crystal  symmetry  case  method  remark  result
Li2RhPtGa4  R-3m  -1% biaxial strain in the (0001) plane  CHGNet 0.3.0 (machine-learned potential)  -  strain-induced change in total energy 0.576 meV per atom; ⟨σ$_{∥}$⟩ (tension positive) -0.600 GPa
ordered PbSe$_{0.5}$Te$_{0.5}$  R-3m  -  PET-MAD-S 1.6 (machine-learned potential)  -  lowest optical phonon frequency at Γ (imaginary shown as negative) 34.27 cm⁻¹
ordered PdCoGe$_{0.5}$Si$_{0.5}$  P-6m2  -  PET-OMat-S (machine-learned potential)  not the ground state  lowest optical phonon frequency at Γ (imaginary shown as negative) 66.93 cm⁻¹
In$_{2}$GaSb$_{3}$  Cm  -  DFT (PBE)  doubtful  Voigt–Reuss–Hill shear modulus 21.02 GPa; polycrystalline Young's modulus (Hill) 53.37 GPa; VRH Poisson's ratio 0.270; empirical-model Hv 3.174 GPa; longitudinal acoustic velocity (polycrystalline average) 3.524 km/s; polycrystalline shear wave velocity 1.978 km/s
ScZnAlO4  R3m  -1% biaxial strain in the (0001) plane  DFT (PBEsol)  -  unit cell dimension a 3.182 Å; cell parameter along the c axis 25.44 Å; mass density 4.495 g/cc; ⟨d$_{NN}$⟩ 1.920 Å; shortest Al–X distance (X in the first shell) 1.837 Å; distance from aluminum to the furthest atom in its first coordination sphere 1.893 Å
PbCaFeNbO6  F-43m  -  AM05  not the ground state  electronic density of states near the Fermi level (within about 0.2 eV) 0.201 states/eV per atom; spin polarization near E$_{F}$ 6.45 %; largest local spin magnetic moment μ$_{spin}$ 3.886 Bohr magnetons
TaSe2  -  sheet  DFT (PBE)  -  lowest optical phonon frequency at Γ (imaginary shown as negative) 140.3 cm⁻¹
Hf3TiN4  C2/m  -0.75% biaxial strain in the (010) plane  DFT (PBE)  -  electronic density of states near the Fermi level (within about 0.2 eV) 0.377 states/eV per atom; strain-induced change in total energy 2.036 meV per atom; ⟨σ$_{∥}$⟩ (tension positive) -3.877 GPa
MgScGaO$_{4}$  R3m  (0001) in-plane biaxial strain of -1.6%  DFT (PBEsol)  -  volume 11.1 A^3/atom
LuScO$_{3}$  P3m1  -  GW (G0W0 from PBE)  doubtful  calculated smallest direct gap 4.497 eV
Y$_{4}$InN$_{5}$  R-3m  -  PET-OMat-S (machine-learned potential)  -  volume 14.4 A^3/atom
MnFe$_{3}$  P4/mmm  (110) in-plane biaxial strain of +2%  MEAM (force field)  -  volume 12.1 A^3/atom
TiGe$_{2}$TaO$_{6}$  Fm-3m  -  SevenNet-l3i5 (machine-learned potential)  without LO-TO splitting  ω$_{max}$(Γ) 873 cm⁻¹
MoSSe  -  nanosheet  LAK  doubtful  ionization potential 6.20 eV
OsCoNiSi$_{6}$  Imm2  -  MACE-MPA-0 (machine-learned potential)  -  E$_{f}$ -0.36 eV per atom
AgGaSSe  C2  ordered, space group C2  RPBE  -  E$_{f}$ -0.47 eV per atom
GeC$_{5}$  P3m1  ε$_{biax}$ = +2.4% in the (0001) plane, all other strains zero  DFT (PBEsol)  without LO-TO splitting  ω$_{max}$(Γ) 1215 cm⁻¹
GeSiC2  P3m1  P3m1 order with 38% unlike pairs  PET-MAD-S 1.6 (machine-learned potential)  -  E$_{f}$ 0.02 eV per atom
Pb2Zr2SSe5  Amm2  -  DFT (PBE)  doubtful: the gap is so narrow that the bands may be inverted  m$_{e}$* 0.41 m_0
VPtS2Se2  P-3m1  -1.6% biaxial strain in the (0001) plane  PBE+D3(BJ)  -  unit cell dimension a 3.458 Å; cell parameter along the c axis 21.49 Å; mass density 6.985 g/cc; ⟨d$_{NN}$⟩ 2.429 Å; shortest V–X distance (X in the first shell) 2.399 Å; distance from vanadium to the furthest atom in its first coordination sphere 2.503 Å
Mg$_{2}$CdCaSe$_{4}$  Cm  -  SevenNet-0 (machine-learned potential)  -  lowest optical phonon frequency at Γ (imaginary shown as negative) 46.49 cm⁻¹
CsRe$_{2}$P$_{2}$  I4/mmm  -  r2SCAN meta-GGA  without LO-TO splitting  ω$_{max}$(Γ) 409 cm⁻¹
Ag$_{3}$Cu$_{3}$Ga$_{2}$  P-6m2  -  MACE-MPA-0 (machine-learned potential)  -  lowest optical phonon frequency at Γ (imaginary shown as negative) 42.30 cm⁻¹
ordered Mg$_{0.5}$Zn$_{0.5}$O  R3m  ε_[11-20] = +2.4%, uniaxial  rigid-ion Morse (force field)  -  volume 11.9 A^3/atom